DFT results

- am-InGaZnO4, In atom (neighbours O at 2.11, 2.12, 2.17, 2.18, 2.24 and 2.51 Å; nearest metal Ga at 3.08 Å; 5.15 Å from the defect) at an O vacancy holding one H (charge 0; as H on metal; the missing O was bonded to 2 Ga and 1 Zn; nearest metals Zn at 1.8 Å, Ga at 1.9 Å, Ga at 1.9 Å, Zn at 3.2 Å and In at 3.3 Å): HSE06 on r2SCAN geometries (remark: a learned potential made the glass; it may ionize in a larger cell; this form is never the stable one in HSE06) spin-up minus spin-down s-electron count in the atomic PAW sphere 0.007 electrons, p-orbital spin population in the atom's PAW sphere 0.004 electrons, atomic d spin population ρd within the PAW radius 0.001 electrons
- am-Ga2O3, Ga atom (neighbours O at 1.80, 1.84, 1.87 and 1.88 Å; nearest metal Ga at 3.13 Å; 4.11 Å from the defect) at an O vacancy (charge +1; the missing O was bonded to 3 Ga; nearest metals Ga at 1.6 Å, Ga at 2.8 Å, Ga at 2.9 Å, Ga at 3.2 Å and Ga at 3.3 Å): LAK on r2SCAN geometries (remark: a learned potential made the glass; this form is never the stable one in HSE06) spin-up minus spin-down s-electron count in the atomic PAW sphere 0.007 electrons, p-orbital spin population in the atom's PAW sphere 0.006 electrons, atomic d spin population ρd within the PAW radius 0.001 electrons
- non-crystalline In-Ga oxide of metal composition In:Ga = 1:1, Ga atom (neighbours O at 1.83, 1.84 and 1.88 Å; H at 1.58 Å; nearest metal Ga at 2.97 Å; 1.58 Å from the defect) at an O vacancy holding one H (charge 0; as H on metal; the missing O was bonded to 2 In and 1 Ga; nearest metals Ga at 1.8 Å, In at 2.3 Å, In at 2.6 Å, In at 3.7 Å and In at 3.7 Å): HSE06 on r2SCAN geometries (remark: a learned potential made the glass; it may ionize in a larger cell; this form is never the stable one in HSE06) spin-up minus spin-down s-electron count in the atomic PAW sphere 0.009 electrons, p-orbital spin population in the atom's PAW sphere 0.011 electrons, atomic d spin population ρd within the PAW radius 0.001 electrons
- amorphous In-Ga-Zn oxide (In:Ga:Zn = 1:3:2), H atom (neighbours Ga at 1.60 Å (which has 3 O), Zn at 1.85 Å (3 O); nearest O at 2.64 and 2.65 Å) at an O vacancy holding two H (charge +1; as one H on metal and a hydroxyl; the missing O was bonded to 2 Ga and 2 Zn; nearest metals Zn at 1.7 Å, Ga at 1.9 Å, Ga at 2.3 Å, Zn at 2.5 Å and Ga at 3.4 Å): HSE06 on r2SCAN geometries (remark: a learned potential made the glass; it may ionize in a larger cell; this form is never the stable one in HSE06) spin-up minus spin-down s-electron count in the atomic PAW sphere 0.010 electrons
- a-In–Ga–Zn–O with cation ratio In:Ga:Zn = 3:1:2, In atom (neighbours O at 2.08, 2.09, 2.11, 2.12 and 2.25 Å; nearest metal Ga at 3.12 Å; 4.31 Å from the defect) at an O vacancy (charge +1; the missing O was bonded to 1 In, 2 Ga and 1 Zn; nearest metals In at 1.8 Å, Ga at 2.1 Å, Zn at 2.1 Å, Ga at 2.2 Å and In at 3.8 Å): LAK on r2SCAN geometries (remark: a learned potential made the glass; it may ionize in a larger cell; this form is never the stable one in HSE06) spin-up minus spin-down s-electron count in the atomic PAW sphere 0.003 electrons, p-orbital spin population in the atom's PAW sphere 0.001 electrons, atomic d spin population ρd within the PAW radius 0.000 electrons
- a-In–Ga–Zn–O with cation ratio In:Ga:Zn = 2:3:1, Zn atom (neighbours O at 1.88, 1.91, 2.09 and 2.18 Å; nearest metal Ga at 2.90 Å; 5.64 Å from the defect) at an O vacancy holding one H (charge 0; as H on metal; the missing O was bonded to 1 In and 2 Ga; nearest metals In at 2.0 Å, Zn at 2.2 Å, In at 3.1 Å, Ga at 3.2 Å and Ga at 3.2 Å): DFT-r2SCAN (remark: a learned potential made the glass; this form is never the stable one in HSE06) spin-up minus spin-down s-electron count in the atomic PAW sphere 0.007 electrons, p-orbital spin population in the atom's PAW sphere 0.019 electrons, atomic d spin population ρd within the PAW radius 0.030 electrons
- a-In–Ga–Zn–O with cation ratio In:Ga:Zn = 1:3:6, O atom (neighbours Ga at 1.80 Å (which has 3 O), Ga at 1.89 Å (4 O), Zn at 2.13 Å (4 O); 2.6 Å from the defect) at an O vacancy (charge +1; the missing O was bonded to 1 Ga and 3 Zn; nearest metals Ga at 1.8 Å, Zn at 1.9 Å, Zn at 2.1 Å, Zn at 2.6 Å and Ga at 3.1 Å): DFT-r2SCAN (remark: a learned potential made the glass; this form is never the stable one in HSE06) spin-up minus spin-down s-electron count in the atomic PAW sphere 0.011 electrons, p-orbital spin population in the atom's PAW sphere 0.077 electrons
- non-crystalline In-Ga oxide of metal composition In:Ga = 1:5, In atom (neighbours O at 2.10, 2.13, 2.14, 2.24 and 2.58 Å; nearest metal Ga at 3.12 Å; 3.55 Å from the defect) with the most spin in its sphere at an O vacancy holding one H (charge 0; as H on metal; the missing O was bonded to 3 Ga; nearest metals Ga at 1.7 Å, Ga at 1.8 Å, Ga at 2.2 Å, Ga at 3.4 Å and Ga at 3.5 Å): HSE06 on r2SCAN geometries (remark: a learned potential made the glass; it may ionize in a larger cell; this form is never the stable one in HSE06) spin-up minus spin-down s-electron count in the atomic PAW sphere 0.128 electrons, p-orbital spin population in the atom's PAW sphere 0.052 electrons, atomic d spin population ρd within the PAW radius 0.008 electrons
- a-In–Ga–Zn–O with cation ratio In:Ga:Zn = 1:4:1, Ga atom (neighbours O at 1.86, 1.91, 1.92, 1.94 and 1.98 Å; nearest metal Zn at 2.74 Å; 4.76 Å from the defect) at an O vacancy holding one H (charge 0; as H on metal; the missing O was bonded to 1 In and 3 Ga; nearest metals Ga at 1.8 Å, Ga at 2.0 Å, Ga at 2.4 Å, In at 2.5 Å and Ga at 3.3 Å): DFT-r2SCAN (remark: a learned potential made the glass; this form is never the stable one in HSE06) spin-up minus spin-down s-electron count in the atomic PAW sphere 0.003 electrons, p-orbital spin population in the atom's PAW sphere 0.003 electrons, atomic d spin population ρd within the PAW radius 0.001 electrons
- amorphous Ga-Zn oxide (Ga:Zn = 1:2), H atom (nearest O at 0.977 and 2.46 Å; its O has Ga at 1.91 Å (which has 4 O), Zn at 1.99 Å (4 O), Zn at 2.46 Å (5 O)) at interstitial H (charge 0; as a hydroxyl; nearest metals Ga at 2.4 Å, Zn at 2.5 Å, Ga at 2.6 Å, Zn at 2.7 Å and Zn at 2.8 Å): DFT-r2SCAN (remark: a learned potential made the glass; this form is never the stable one in HSE06) spin-up minus spin-down s-electron count in the atomic PAW sphere -0.002 electrons
- non-crystalline In-Ga oxide of metal composition In:Ga = 2:1, In atom (neighbours O at 2.11, 2.13, 2.15, 2.17 and 2.26 Å; nearest metal In at 3.16 Å; 4.7 Å from the defect) at an O vacancy (charge +1; the missing O was bonded to 3 In and 1 Ga; nearest metals In at 1.9 Å, In at 2.1 Å, Ga at 2.2 Å, In at 2.7 Å and Ga at 3.3 Å): LAK on r2SCAN geometries (remark: a learned potential made the glass; this form is never the stable one in HSE06) spin-up minus spin-down s-electron count in the atomic PAW sphere 0.001 electrons, p-orbital spin population in the atom's PAW sphere 0.001 electrons, atomic d spin population ρd within the PAW radius 0.000 electrons
- a-In–Ga–Zn–O with cation ratio In:Ga:Zn = 1:2:1, In atom (neighbours O at 2.09, 2.14, 2.17, 2.21 and 2.27 Å; nearest metal Ga at 2.97 Å; 2.28 Å from the defect) with the most spin in its sphere at an O vacancy (charge +1; the missing O was bonded to 2 In, 1 Ga and 1 Zn; nearest metals Zn at 2.1 Å, In at 2.2 Å, In at 2.3 Å, Ga at 2.5 Å and In at 3.3 Å): DFT-r2SCAN (remark: a learned potential made the glass; this form is never the stable one in HSE06) spin-up minus spin-down s-electron count in the atomic PAW sphere 0.048 electrons, p-orbital spin population in the atom's PAW sphere 0.047 electrons, atomic d spin population ρd within the PAW radius 0.014 electrons
- amorphous In-Zn oxide (In:Zn = 1:3), O atom (neighbours Zn at 1.98 Å (which has 4 O), Zn at 2.06 Å (5 O), Zn at 2.08 Å (4 O), In at 2.36 Å (4 O); 2.64 Å from the defect) at an O vacancy (charge +1; the missing O was bonded to 1 In and 3 Zn; nearest metals In at 1.9 Å, Zn at 2.0 Å, Zn at 2.1 Å, Zn at 2.3 Å and Zn at 3.4 Å): DFT-r2SCAN (remark: a learned potential made the glass; it may ionize in a larger cell; this form is never the stable one in HSE06) spin-up minus spin-down s-electron count in the atomic PAW sphere 0.007 electrons, p-orbital spin population in the atom's PAW sphere 0.061 electrons
- am-In2O3, O atom (neighbours In at 2.06 Å (which has 5 O), In at 2.09 Å (5 O), In at 2.13 Å (6 O); 2.43 Å from the defect) at an O vacancy (charge +1; the missing O was bonded to 4 In; nearest metals In at 1.9 Å, In at 2.2 Å, In at 2.3 Å, In at 2.6 Å and In at 3.6 Å): HSE06 on r2SCAN geometries (remark: a learned potential made the glass; it may ionize in a larger cell; this form is never the stable one in HSE06) spin-up minus spin-down s-electron count in the atomic PAW sphere 0.005 electrons, p-orbital spin population in the atom's PAW sphere 0.025 electrons
- a-In–Ga–Zn–O with cation ratio In:Ga:Zn = 1:1:2, H atom (neighbours Zn at 1.72 Å (which has 4 O), In at 1.85 Å (4 O); nearest O at 2.42 and 2.56 Å) at interstitial H (charge 0; as H on metal; nearest metals Zn at 1.7 Å, In at 1.8 Å, Zn at 2.7 Å, Ga at 3.3 Å and In at 3.4 Å): HSE06 on r2SCAN geometries (remark: a learned potential made the glass; the structure isn't a minimum in HSE06; this form is never the stable one in HSE06) spin-up minus spin-down s-electron count in the atomic PAW sphere 0.089 electrons
- non-crystalline In-Ga oxide of metal composition In:Ga = 1:2, O atom (neighbours Ga at 1.87 Å (which has 5 O), Ga at 1.95 Å (5 O), In at 2.11 Å (3 O); 3.83 Å from the defect) at an O vacancy holding one H (charge 0; as H on metal; the missing O was bonded to 1 In and 3 Ga; nearest metals Ga at 2.1 Å, In at 2.1 Å, Ga at 2.3 Å, Ga at 2.4 Å and Ga at 3.3 Å): HSE06 on r2SCAN geometries (remark: a learned potential made the glass; this form is never the stable one in HSE06) spin-up minus spin-down s-electron count in the atomic PAW sphere 0.005 electrons, p-orbital spin population in the atom's PAW sphere 0.050 electrons